At the r²SCAN level, V<sub>2</sub>W (P-3m1) shows a largest site-resolved magnetic moment of 0.18 Bohr magnetons, a magnetization of 0.10 T and a Fermi-level spin polarization magnitude of 12 %.